formula  space group  case  theory  result
NbRuO$_{4}$  Cmmm, no. 65  +1% biaxial strain in the (010) plane, other dimensions held  PET-MAD-S 1.6 (machine-learned potential)  E$_{strained}$ − E$_{unstrained}$ 4.322 meV/atom; mean in-plane stress (negative in compression) 6.014 GPa
Hg$_{2}$Cd$_{2}$S$_{3}$Se  P3m1, no. 156  -1.5% biaxial strain in the (11-20) plane  LDA  E$_{strained}$ − E$_{unstrained}$ 2.674 meV/atom; mean in-plane stress (negative in compression) -1.120 GPa
awaruite (FeNi$_{3}$)  -  +1.5% uniaxial strain along [111]  MACE-MPA-0 (machine-learned potential)  E$_{strained}$ − E$_{unstrained}$ 2.495 meV/atom; uniaxial normal stress (compression negative) 4.749 GPa
MgHgZnTe$_{3}$  Imm2, no. 44  -1% uniaxial strain along [010]  PET-OMAD-S (machine-learned potential)  E$_{strained}$ − E$_{unstrained}$ 0.425 meV/atom; uniaxial normal stress (compression negative) -0.413 GPa